Simulation summary

low-cristobalite SiO2 (101) facet terminated by single silanols at 4.9/nm², C atom (in C6H19N3OTa; bonded to 3 H and N; one of 6 alike) of the adsorbed product of the step O-Ta(NMe2)4* + H2O → O-Ta(NMe2)3(OH)* + HNMe2 (earlier: Ta(NMe2)5 binds at O-H and loses NMe2 as HNMe2), coverage 0.61 per nm²
functional: HSE06 ΔSCF on r²SCAN+rVV10 geometries
remark: not checked against measurements; the product may have lower forms
core-level C 1s binding-energy shift (relative to C bonded to 3 H and N in gaseous Ta(NMe2)5): 0.62 eV

bare Mo(110), C atom (in C5H5Co; bonded to H, 2 C and Co; one of 5 alike) of the adsorbed product of the step Co(C5H5)(CO)* → Co(C5H5)* + CO* (earlier: CoCp(CO)2 dissociates at its bond to CO), coverage 0.89 per nm²
functional: RPBE ΔSCF on r²SCAN+rVV10 geometries
remark: not checked against measurements; the product may have lower forms
core-level C 1s binding-energy shift (relative to C bonded to H, 2 C and Co in gaseous CoCp(CO)2, after adding the adsorbate-free surface's work function): -1.98 eV

clean NiSi(010) (Pnma setting, b the shortest axis), C atom (bonded to 3 H and C) of intact adsorbed EtCOOH, coverage 0.89 per nm²
functional: r²SCAN ΔSCF on r²SCAN+rVV10 geometries
remark: not checked against measurements; the thin slab distorts; the surface is metastable, as it has a lower form; at best metastable, as a reacted form is lower; a bond of the surface opens
core-level C 1s binding-energy shift (relative to C bonded to 3 H and C in gaseous EtCOOH, after adding the adsorbate-free surface's work function): -1.81 eV
initial-state part of the C 1s shift (relative to C bonded to 3 H and C in gaseous EtCOOH, after adding the adsorbate-free surface's work function): 0.24 eV
final-state (screening) part of the C 1s shift (relative to C bonded to 3 H and C in gaseous EtCOOH, after adding the adsorbate-free surface's work function): -2.05 eV

hydroxylated α-Al2O3(0001), with 15.3 bridging OH per nm², C atom (in C7H9Ru; bonded to 3 H and C) of the adsorbed product of the step O-H* + Ru(EtCp)2 → O-Ru(EtCp)* + EtCpH, coverage 0.73 per nm²
functional: r²SCAN ΔSCF on r²SCAN+rVV10 geometries
remark: not checked against measurements; the product may have lower forms
core-level C 1s binding-energy shift (relative to C bonded to 3 H and C in gaseous Ru(EtCp)2): -1.04 eV
initial-state part of the C 1s shift (relative to C bonded to 3 H and C in gaseous Ru(EtCp)2): -0.29 eV
final-state (screening) part of the C 1s shift (relative to C bonded to 3 H and C in gaseous Ru(EtCp)2): -0.75 eV

H-covered Si(100)-p(2×1) with all dimers doubly occupied (one H per dimer Si), C atom (in C6H10; bonded to 2 H and 2 C; one of 2 alike) of reacted 3-hexyne (inserted into a surface Si-Si bond), coverage 0.85 per nm²
functional: r²SCAN ΔSCF on r²SCAN+rVV10 geometries
remark: not checked against measurements; other products may be lower
core-level C 1s binding-energy shift (relative to C bonded to 2 H and 2 C in gaseous hexyne): -1.78 eV
initial-state part of the C 1s shift (relative to C bonded to 2 H and 2 C in gaseous hexyne): 0.02 eV
final-state (screening) part of the C 1s shift (relative to C bonded to 2 H and 2 C in gaseous hexyne): -1.80 eV

bare Ru(0001), C atom (in C9H15Pt; bonded to 2 H and C, and to Ru of the surface) of the adsorbed product of the step Pt(MeCp)Me3 → C9H15Pt* + H* (Pt(MeCp)Me3 dissociates at a C-H bond of the ring's methyl), coverage 0.99 per nm²
functional: RPBE ΔSCF on r²SCAN+rVV10 geometries
remark: not checked against measurements; the product may have lower forms
core-level C 1s binding-energy shift (relative to C bonded to 3 H and C in gaseous Pt(MeCp)Me3, after adding the adsorbate-free surface's work function): -2.13 eV